HISS gives AgINi2O6 (R3) (biaxial ε_∥ = +2%, (0001) plane) (remark: not the ground state) a magnetic moment per atom of 0.40 μB per atom.
hybrid DFT (HSE06) gives Fe3SSe3 (R-3m) (remark: doubtful) an atomic volume of 20.8 A^3/atom.
rev-vdW-DF2 gives hexagonal GaS (strained +4.5% in shear between [11-20] and [1-100]) a harmonic mean of the directional hole effective masses of 0.377 m_0, an energy difference ΔE with respect to the unstrained lattice of 5.583 meV per atom and a shear stress component of 1.844 GPa.
PET-MAD-S 1.6 (machine-learned potential) gives S2Se2TiW (P3m1) (remark: doubtful: it includes the strain energy of another functional's geometry) a formation enthalpy of -1.00 eV atom⁻¹.
DFT-PBEsol gives monoclinic ZrO2 (P21/c) (+3% shear strain between [010] and [100]) an energy difference ΔE with respect to the unstrained lattice of 4.284 meV per atom and a shear stress component of 3.923 GPa.
DFT (r2SCAN) predicts that CuPdTi (P6/mmm) has a density of states N(E) averaged over approximately E_F ± 0.4 eV of 0.957 states/eV per atom.
hybrid DFT (HSE06) predicts that HfNTa2 (P4/nmm) has a lowest ω_opt(Γ) (< 0 if imaginary) of 75.70 cm^-1.
HSE06+D3(BJ) predicts that Cu4HfSe6Zr (Pm) (+1.6% [010] uniaxial strain) has a calculated minimum direct band gap of 1.271 eV.